TASK run on extra O atom at an interstitial site near the amorphous Al₂O₃/amorphous InGaZn₄O₇ interface, 0.3 Å into the amorphous Al2O3 from interface 2, bonded to 1 Al + 1 O at charge 0, bonded to 2 Al + 1 Ga at charge -2 (remark: one site in one model; not converged with the cell's size; the same calculation in HSE06 missed its lab check) finished: effective correlation energy U_eff at charge state -1 = -0.22 eV
DD-PBE0 run on peroxide defect (q = +2) formed by hole self-trapping in amorphous Ga-Zn oxide with Ga:Zn = 2:1, on atoms within a few Å of an O site at the top of the valence band, originally bonded to Zn at 1.86 Å, Zn at 1.87 Å, Zn at 1.90 Å (remark: a learned potential made the glass; not checked against measurements, and a related check on crystals missed; a single hole may be bound too weakly; one site in one model) finished: effective correlation energy U = -0.51 eV